First-principles data

With r2SCAN with HSE06 band edges, we obtain for Co3Sc on amorphous SiO2 (remark: a learned potential made the glass; doubtful) a hole barrier of 5.65 eV.